Simulation summary

Calculations on La2 Na8 O10 (R3m, No. 160) with r2SCAN yield a D_calc of 3.70 g cm⁻³, a ΔE vs. competing phases of 45 meV/atom and an E_coh per atom of 4.07 eV per atom.